Computed values

TaHSe in P-3m1 | r²SCAN+rVV10 | nearest-neighbour spacing d(H–H): 1.89 Å | nearest-neighbour bond length d(Ta–H): 1.93 Å | nearest-neighbour bond length d(Ta–Se): 2.58 Å
C30H24CdN4O8 in P-1 | r²SCAN+rVV10 | electron band mass: 7.60 m0
Pd5Bi in Cmme | r2SCAN | small-sphere absorption in water over the 400–700 nm range: 18 μm²/μm³ | small-sphere absorption in water over the 700–1350 nm range: 3.8 μm²/μm³
Rh3Pd2Pt3 in C2/m | r2SCAN | 4d orbital population per Rh atom (occupied states): 8.2 | centroid of the occupied Rh 4d PDOS (EF = 0): -2.69 eV | 4d orbital population per Pd atom (occupied states): 9.2 | centroid of the occupied Pd 4d PDOS (EF = 0): -3.07 eV | 5d orbital population per Pt atom (occupied states): 8.9 | centroid of the occupied Pt 5d PDOS (EF = 0): -3.55 eV
Sc6Zn2ON in Fm-3m | r2SCAN | avg. Bader vol. (Sc): 12.3 Å^3 | avg. Bader vol. (Zn): 33.3 Å^3 | avg. Bader vol. (O): 12.1 Å^3 | avg. Bader vol. (N): 14.0 Å^3
Rb2TlVSe4 in I-42m | r²SCAN+rVV10 shifted to the HSE06 gap | n(E ⊥ c) at 589 nm: 2.56 | index of refraction along c at a wavelength of 589 nm: 3.45
HfZrSe6 in Pm | HSE06 | calculated Eg (direct): 1.32 eV | bandgap calculated with spin–orbit coupling (SOC): 0.88 eV | calculated direct band gap with SOC: 1.26 eV
Zr3Cu2Zn3 in P-62m | r2SCAN | width of the hyperbolic region: 0.00 eV | absorptive part ε2 of the interband dielectric function averaged from 800 to 2500 nm: 33